compound; symmetry; theory; result
Cl2FKSn; P21/m, no. 11; r2SCAN+rVV10 shifted to the HSE06 gap; "589 nm refractive index for polarization 35° off the c-axis 1.86; real part of the refractive index at 589 nm with the electric field 18° off the a axis 2.00; refractive index along the b axis at 589 nm 2.11"
Mg2MoO6Ta; P21/m, no. 11; r2SCAN+U; "largest sphere-integrated spin magnetisation 1.70 Bohr magnetons; min E(other magnetic orders) − min E(altermagnetic orders) -3.1 meV per magnetic atom"
BiGaIn2Se6; C2/c, no. 15; HSE06 hybrid DFT; calculated band gap 1.84 eV
AgF6Ru; P-31c, no. 163; r2SCAN meta-GGA; electron eff. mass (ab plane) 13 m_e
Fe2NiPd9; P4/mmm, no. 123; r2SCAN meta-GGA; magnetic moment 0.90 μB per atom
Pb2IrF8; C2/m; r2SCAN meta-GGA; electron effective mass 22.00 m_e
Lu3IrO7; P21/m; r2SCAN meta-GGA; "band gap pressure coefficient -8.7 meV/GPa; calculated dE_g/d ln V 1.44 eV; calculated aV (lowest direct gap) 1.35 eV; relative change in magnetic moment per unit volumetric strain, (dM/M)/(dV/V) 0.22; inverse volume compressibility 165 GPa"
B2Fe7La3; R-3m, no. 166; r2SCAN meta-GGA; DOS at EF 0.59 per eV per atom
alluaudite-type In2Na3O12P3; -; r2SCAN meta-GGA; B0 89 GPa
GaLaSi; P63/mmc, no. 194; r2SCAN meta-GGA; "average net Bader charge per La atom 1.38 e; average net Bader charge per Ga atom -0.51 e; average net Bader charge per Si atom -0.87 e"
Al3Ti8; C2/m, no. 12; r2SCAN meta-GGA; "stiffness coefficient c44 104 GPa; stiffness coefficient c55 59.3 GPa; stiffness coefficient c66 99.4 GPa; stiffness coefficient c15 -21.0 GPa; stiffness coefficient c25 -2.4 GPa; stiffness coefficient c35 24.6 GPa"
CLa4S2Se; P2/m, no. 10; r2SCAN+rVV10; "average net Bader charge per La atom 1.62 e; average net Bader charge per C atom -2.10 e; average net Bader charge per Se atom -1.42 e; average net Bader charge per S atom -1.48 e"